Ga6Mg5Zn in Immm by HISS → density of states N(E) averaged over approximately E_F ± 0.4 eV 0.294 states/eV per atom
Au2TiZn2 in Cmcm, (001) face, 4.3 Å thick by HSE06 → density of states N(E) averaged over approximately E_F ± 0.2 eV 0.389 states/eV per atom
AlPd2SrZn in I-4m2, (100) face, 6.3 Å thick by HSE06 → workfunction 3.65 eV
Ag3In4SnSr2 in P-4m2, neutral Sr-on-In antisite (site 1 of 3), 30-atom host supercell, chemical potentials taken from the elemental phases by PBEsol → defect formation enthalpy ΔH_f 0.75 eV
CuSeY2 in P21/m, neutral missing Y atom (7-fold site), 32-atom host supercell, chemical potentials taken from the elemental phases by r2SCAN → defect formation enthalpy ΔH_f 2.97 eV
Co2Fe2Mn3 in R-3m, (11-20) face, 3.6 Å thick by HISS → calculated electronic band gap 0.00 eV
BiF3 in P-3c1, (0001) surface, 7.2 Å film by r2SCAN → VBM depth below vacuum 8.66 eV
Ag2InSr5 in Fmmm, neutral missing Sr atom (4-fold site), 32-atom host supercell, chemical potentials taken from the elemental phases by PET-MAD-S 1.6 (machine-learned potential) → defect formation enthalpy ΔH_f 0.90 eV
ScPdIn2, (001) film, about 11 Å thick (on the ordered crystal's own axes), with Sn for the outermost In by optB88-vdW → density of states N(E) averaged over approximately E_F ± 0.2 eV 0.825 states/eV per atom
Zr3Zn2O in P4132 by PBEsol → frequency of the lowest Γ-point optical mode (negative values denote imaginary frequencies) 97.89 cm-1
RuRh5Pd2 in I4/mmm, neutral Rh-on-Pd antisite, 32-atom cell by LDA → density of states N(E) averaged over approximately E_F ± 0.4 eV 1.307 states/eV per atom
Cs6F2O8STe in F-43m by HSE06 (remark: doubtful: the cell and its end members may not have kept one structure) → Cs3TeO4F–Cs3SO4F mixing energy (P-43m endmembers as reference) 6.644 meV per atom
Ca3Bi2Sb in P63/mcm, (10-10) surface, 7.2 Å film by r2SCAN → specific surface energy 0.62 J/m^2
Ni3Pd in C2/m, (010) face, 6.4 Å thick by HSE06 (remark: doubtful: the cells may be in different spin or electronic states, so their differences needn't come from the stated change) → density of states N(E) averaged over approximately E_F ± 0.2 eV 0.160 states/eV per atom, spin polarization near E_F 33.23 %, maximum local spin moment 1.204 μ_B
CNTa2 in P-6m2 by PBEsol+SOC → density of states N(E) averaged over approximately E_F ± 0.4 eV 0.495 states/eV per atom
Cu3Au-type Cu3Pd, Bi incorporated on the Pd sublattice, substitution level 1/8 by PBEsol+DMFT → maximum long-time d-shell magnetic moment in the paramagnetic phase 0.000 μ_B, largest instantaneous d-shell magnetic moment 0.586 μ_B
GaN2Zr3 in P63/mmc, As incorporated on the N sublattice, substitution level 1/12 by r²SCAN+SOC → density of states N(E) averaged over approximately E_F ± 0.4 eV 0.389 states/eV per atom
Ga3N2P in P3m1, In incorporated on the Ga sublattice (next to 1 N), substitution level 1/12 by MACE-MPA-0 (machine-learned potential) → energy of substitution 1.02 eV
Au3CaSn3 in P21/m, (010) face, 7.0 Å thick by r2SCAN → specific surface energy 0.55 J/m^2
Ba2O7Ta2 in Cmcm, neutral missing Ba atom (6-fold site), 44-atom supercell by PBEsol → total magnetic moment per cell 2 μ_B, maximum local spin moment 0.200 μ_B
CNNb2 in Cmc21 by PBEsol → average volume per atom 11.0 Å³/atom
C3NSc8 in R-3m, neutral H interstitial, 48-atom supercell by r2SCAN → maximum atomic displacement in the host lattice 0.021 Å
La3Ru2 in R-3c, neutral Ar interstitial, 30-atom supercell, La-rich conditions by optB88-vdW (remark: doubtful: it includes the strain energy of another functional's geometry) → defect formation enthalpy ΔH_f 2.35 eV
AlBaHSn, thin (11-20)-oriented layer, ~11 Å thick, indexed on the ordered crystal's axes by LDA → VBM depth below vacuum 4.04 eV